Crystal & Space group & System & Functional & Remark & Result \\
\hline
layered hexagonal (held flat) Al0.67Sc0.33N with La on 8.33% of the cation sites & - & clamped to the wurtzite phase's (0001) plane at -1% biaxial strain, one quasi-random Al28Sc16La4N48 cell & LDA & not checked against measurements & energy relative to the wurtzite film 317.9 meV per formula unit \\
amorphous form of InGaZnO₄ & - & O atom (bonded to 2 Ga and 2 Zn; 3.25 Å from the defect) at interstitial H (charge -1; as a hydroxyl; nearest metals Ga at 2.3 Å, Ga at 2.4 Å, Ga at 2.7 Å, Zn at 2.7 Å and Zn at 2.7 Å) & LAK on r2SCAN geometries & such values missed their lab check; a learned potential made the glass; the structure isn't a minimum in HSE06; it may ionize in a larger cell; metals trap two of the electrons, and in HSE06 such forms are almost never as stable as charge +1; includes a lasting rearrangement of the glass & quadrupole coupling C_Q of ¹⁷O -3.12 MHz \\
2H-tungsten diselenide & - & point defect Sn_Se & HSE & a charge may not be stable & transition level above valence band (+1/0) 0.03 eV; transition level below conduction band (+1/0) 1.48 eV \\
V_O defect in amorphous In-Ga oxide, In/Ga = 1/5 & - & 180-atom supercell, sample 8 & r²SCAN & a learned potential made the glass; not checked against measurements & mean energy over all O sites, relative to the most stable form found (charge +2, each only locally relaxed) 1.82 eV; standard deviation of the energy over all O sites (charge +2, each only locally relaxed) 0.78 eV \\
Si at the Σ3 (112)[1-10] symmetric tilt grain boundary in fcc Al & - & 1.28 solute atoms per nm² & GGA-PBEsol & the same calculation in r2SCAN missed its lab check & segregation energy from its most stable site in bulk Al (negative if bound) (most stable site) -0.18 eV \\
[Zn(C₆H₅O)(H₂O)₅]⁺ in aqueous solution & - & octahedral, singlet, ligand bound by 1 phenolic O; ligand, in any protonation state: phenolate & ωB97M-V/SMD//B3LYP-D4 with no outer waters & - & Wiberg bond order from Zn to the ligand's phenolic O 0.17; Wiberg bond order from Zn to water 0.10 \\
cluster of 4 Cu atoms on α-cristobalite SiO₂(101) with 4.9 surface Cl per nm² & - & unreacted with the surface & rev-vdW-DF2 & the same calculation in r2SCAN+rVV10 missed its lab check; rests on an intact structure that is metastable against reacting with the surface; the flat form isn't level & energy of the heaped or upright form less the flat-lying form 0.12 eV \\
gas-phase reaction Al(dmap)3 → Al(dmap)2 + dmap & - & dmap: 1-dimethylamino-2-propoxo & a collision-limit estimate on ωB97M(2)//PBE0-D3(BJ) & not checked against measurements & log10 of an upper bound on the high-pressure rate constant in s⁻¹ (200 °C) -35.2; log10 of an upper bound on the high-pressure rate constant in s⁻¹ (300 °C) -25.3; log10 of an upper bound on the high-pressure rate constant in s⁻¹ (400 °C) -18.3 \\
monoclinic hafnia & No. 14 & V_O-Nb_Hf complex, at the O site with 3 Hf neighbors (average distance 2.08 Å), spin moment 0 μB in the +3 charge state and 1 μB in the +2 charge state & HISS & the pair isn't bound at some charges & mass-weighted displacement ΔQ between the charge states (+3/+2) 2.08 amu^½ Å; largest displacement of an atom between the charge states (+3/+2) 0.19 Å \\
Ta(CH3O)4 adsorbed on Al-terminated Al3Ta(110) & - & - & RPBE//rev-vdW-DF2 & the same calculation in rev-vdW-DF2 missed its lab check & formation energy (against Ta(s), CH4(g), H2O(g) and H2(g)) 1.62 eV \\
B in place of one Si atom 2.6 Å below the Si/Ti-terminated Ti5Si3(0001) surface & - & - & rev-vdW-DF2 & - & height of B above the clean surface's top atoms -2.63 Å; displacement of B from the lattice site 0.13 Å; distance from B to the nearest Ti 2.39 Å; Bader charge of B -1.74 e; largest displacement of a host atom 0.20 Å \\
amorphous In-Ga-Zn oxide (In:Ga:Zn = 1:1:2) & - & Zn atom (bonded to 4 O; 3.95 Å from the defect) at interstitial H (charge -1; as H on metal; nearest metals Ga at 1.6 Å, Zn at 2.1 Å, Zn at 3.0 Å, In at 3.2 Å and Zn at 3.3 Å) & r²SCAN & such values missed their lab check; a learned potential made the glass; usually not the lowest form at this charge; includes a lasting rearrangement of the glass & quadrupole coupling C_Q of ⁶⁷Zn -23.5 MHz; field-gradient asymmetry η 0.80 \\
the gas-phase silylation CuCl + Si2H6 → Cu(SiH3) + SiH3Cl & - & - & ωB97X-D3(BJ) & - & reaction entropy at 298 K and 1 bar 4.9 J/(mol K); zero-point contribution to the reaction enthalpy 1.3 kJ/mol \\
CCHCHCHC(C)CHC adsorbed on Ru(0001) precovered with 3.9 CO per nm² & - & 1.02 nm² cell & RPBE//rev-vdW-DF2 & the same calculation in rev-vdW-DF2 missed its lab check on clean surfaces & formation energy (against CH4(g) and H2(g)) 10.56 eV; change in adsorption energy from the clean surface (positive if weaker) 0.51 eV \\
rhodium metal & No. 225 & point defect Nᵢ, P_NH₃ = P_H₂ = 1 bar, solid solution only, compounds not considered & r2SCAN+rVV10 on rescaled r2SCAN geometries & the same calculation in r2SCAN missed its lab check on heats of solution & log10 of the solubility in N atoms per host atom (100 °C) -30.1; log10 of the solubility in N atoms per host atom (400 °C) -16.1; log10 of the solubility in N atoms per host atom (800 °C) -9.4 \\
AlN(0001), with three F for every four top Al atoms & - & etch step *AlF + *N + HF(g) + H2O(g) → *AlF-F + *N-H + H2O(g) (HF splitting its H-F bond over AlF and N, with H2O as the proton's relay), site with one N initially coordinated to four Al (1.91, 1.93, 1.94, 1.95 Å), 1.00 nm² surface cell & r2SCAN+rVV10 & other bonds change too; the polar slab has an unscreened field; the saddle covers only a later part of the step; charges from the smooth valence density & Bader charge of the reacting N atom at the transition state -2.29 e; Bader charge of the reacting Al atom at the transition state 2.42 e; Bader charge of the reacting F atom at the transition state -0.82 e; Bader charge of the reacting O atom at the transition state -1.40 e \\
4H-silicon carbide & - & V_Si-Ti_Si complex, 4H polytype, charge -2, spin 1, on the hexagonal site of Si and the quasi-cubic site of Si, about Cs symmetry, nucleus: Ti with 4 C at 1.85 to 2.10 Å, part of the defect, 4.4 Å from the atom with the most spin & DD-PBE0 on HSE06 geometries & - & net spin on the atom (in its Voronoi cell) -0.004 electrons \\
OH-covered Cu₂O(100) (5.6 bridging OH per nm²), a model for native Cu oxide & - & reaction [C2H3O2]* + Hf(NMe2)4 → NMe2* + [C2H3O2]Hf(NMe2)3* (Hf(NMe2)4 = tetrakis(dimethylamido)hafnium) at a full inhibitor layer of acetic acid (bound by AcOH + OH* → C2H3O2* + H2O; 5.6 per nm²), supercell area 1.43 nm², p_gas = 10 Pa & transition-state theory on r2SCAN+rVV10 & not checked against measurements; an unconfirmed saddle; in the adsorbed product the ligand only bridges to the surface; the product can fall back, so it assumes a further step that takes 1 s; with estimated vibrations & log10 of the net rate per site in s⁻¹, ignoring competing reactions (150 °C) -16.2; log10 of the net rate per site in s⁻¹, ignoring competing reactions (250 °C) -16.9; log10 of the net rate per site in s⁻¹, ignoring competing reactions (350 °C) -17.4 \\
gaseous SiHBr2⁻ & - & singlet, anion of: dibromosilyl radical & ωB97X-D3(BJ) & - & harmonic wavenumber (mode 1 of 6 in ascending order) 97 cm-1; harmonic wavenumber (mode 2 of 6 in ascending order) 314 cm-1; harmonic wavenumber (mode 3 of 6 in ascending order) 333 cm-1; harmonic wavenumber (mode 4 of 6 in ascending order) 728 cm-1; harmonic wavenumber (mode 5 of 6 in ascending order) 744 cm-1; harmonic wavenumber (mode 6 of 6 in ascending order) 2007 cm-1 \\
AlCl on Ni(111) & - & - & detailed balance with unit sticking on RPBE//rev-vdW-DF2 & the same calculation in rev-vdW-DF2 missed its lab check on binding energies & log10 of the desorption rate constant in s⁻¹ (200 °C) -10.1; log10 of the desorption rate constant in s⁻¹ (300 °C) -5.7; log10 of the desorption rate constant in s⁻¹ (400 °C) -2.6 \\
CaF2 & Fm-3m & fluorite-type structure, in tension along [100], other stresses relaxed & r²SCAN & past the first instability in r2SCAN & true tensile stress (at 27.5% tensile strain) 32.6 GPa; true tensile stress (at 30% tensile strain) 34.5 GPa; true tensile stress (at 32.5% tensile strain) 36.1 GPa; true tensile stress (at 35% tensile strain) 37.4 GPa; true tensile stress (at 37.5% tensile strain) 38.6 GPa; true tensile stress (at 40% tensile strain) 39.6 GPa \\
gaseous Hf2I8 in the saturated vapor over solid HfI4 & - & chain structure, space group C2/c, 4 formula units per primitive cell & r2SCAN+rVV10//rev-vdW-DF2 & the same calculation in rev-vdW-DF2 missed its lab check on differences between like compounds; melting and decomposition are ignored; the crystal's vibrations may need more k-points & mole fraction (at the temperature where the vapor pressure is 1 Torr) 1.8e-08 \\
exchange reaction TiI₄(g) + AlCl₃(g) → TiClI₃(g) + AlCl₂I(g) & - & - & ωB97X-D3(BJ) & - & reaction entropy at 298 K and 1 bar 26.7 J/(mol K); zero-point contribution to the reaction enthalpy 0.0 kJ/mol \\
gas-phase dissociative electron attachment e⁻ + GeMeF → GeF + CH3⁻ & - & - & r2SCAN-D4//ωB97X-D3(BJ) & not checked against measurements & thermochemical threshold energy at 0 K 2.74 eV \\